## co-substituted layered hexagonal Al0.67Sc0.33N (no buckling allowed) with Zn at a cation fraction of 4.17% and O at an anion fraction of 4.17%, stress-free, one quasi-random Al30Sc16Zn2N46O2 cell
r2SCAN+rVV10 results
volume/cation: 21.93 Å³
lattice constant ratio (c/a): 1.259

## AlN in the sodium chloride structure with Ca occupying 2.08% of the cation positions and O occupying 2.08% of the anion positions, stress-free, one quasi-random Al47CaN47O cell
r2SCAN+rVV10 results
volume/cation: 16.65 Å³

## non-polar orthorhombic (Pbcn) HfO2 with Mg on 6.25% of the cation sites and Ta on 12.5% of the cation sites, stress-free, one quasi-random Hf26Ta4Mg2O64 cell
r2SCAN+rVV10 results
volume/cation: 35.79 Å³

## wurtzite GaN alloyed with Ca and Ge at 12.5% and 12.5% of the cation sites, respectively, stress-free, one quasi-random Ga36Ca6Ge6N48 cell, uniform polarization reversal through the layered hexagonal structure
r2SCAN+rVV10 results
V/N_cation at the transition state: 23.14 Å³
c/a ratio at the transition state: 1.363
theoretical band gap E_g (at the transition state): 1.31 eV

## polar orthorhombic (Pca21) HfO2 with Ca on 6.25% of the cation sites and compensating vacancies on 3.12% of the O sites, (001) film at -2% biaxial strain, one quasi-random Hf30Ca2O62 cell, uniform polarization reversal with oxygen crossing the cation planes, through Pbcm
r2SCAN+rVV10 results
V/N_cation at the transition state: 32.39 Å³
theoretical band gap E_g (at the transition state): 3.65 eV

## antipolar Pbca phase of ZrO2 with uncompensated oxygen vacancies at 1.56% of the oxygen sites, clamped to the polar phase's (001) plane at -2% biaxial strain, in its own lowest orientation, Zr32O63 cell
r2SCAN+rVV10 results
volume/cation: 33.71 Å³
average in-plane normal stress, (σ_1 + σ_2)/2, tension positive: 1.0 GPa

## ZrO2 (Pca2₁) doped with Ti at 12.5% of the cation sublattice, (111) film at 0% biaxial strain, one quasi-random Zr28Ti4O64 cell, uniform polarization reversal through the tetragonal structure
r2SCAN+rVV10 results
V/N_cation at the transition state: 33.70 Å³
theoretical band gap E_g (at the transition state): 3.43 eV

## vacancy-compensated Sc-doped Pca2₁ HfO2, Sc on 6.25% of cation sites and vacancies on 1.56% of O sites, (111) film at +1% biaxial strain, one quasi-random Hf30Sc2O63 cell, lowest unconstrained path found for polarization reversal in 32 formula units
r2SCAN+rVV10 results
V/N_cation at the transition state: 33.31 Å³
theoretical band gap E_g (at the transition state): 4.19 eV

## P21/c ZrO2 with 12.5% of the cations replaced by Al, charge-balanced by O vacancies at 3.12% site concentration, clamped to the polar phase's (001) plane at -2% biaxial strain, in its own lowest orientation, one quasi-random Zr28Al4O62 cell
r2SCAN+rVV10 results
volume/cation: 33.21 Å³
average in-plane normal stress, (σ_1 + σ_2)/2, tension positive: -6.2 GPa

## layered hexagonal ZnO alloyed with Na and Ga (4.17% and 4.17% of the cation sublattice, respectively), flat layers imposed, stress-free, one quasi-random Zn44Na2Ga2O48 cell
r2SCAN+rVV10 results
volume/cation: 22.50 Å³
lattice constant ratio (c/a): 1.294

## In-substituted Pbca HfO2 (antipolar orthorhombic), In/(all cations) = 6.25%, compensating O vacancy site fraction = 1.56%, clamped to the polar phase's (111) plane at +2% biaxial strain, in its own lowest orientation, one quasi-random Hf30In2O63 cell
r2SCAN+rVV10 results
volume/cation: 33.84 Å³
average in-plane normal stress, (σ_1 + σ_2)/2, tension positive: 7.6 GPa

## vacancy-compensated Lu-doped Pca2₁ Hf0.5Zr0.5O2, Lu on 6.25% of cation sites and vacancies on 1.56% of O sites, (001) film at -2% biaxial strain, one quasi-random Hf15Zr15Lu2O63 cell, uniform polarization reversal with the polar and spacer layers swapping roles
r2SCAN+rVV10 results
V/N_cation at the transition state: 32.81 Å³
theoretical band gap E_g (at the transition state): 4.05 eV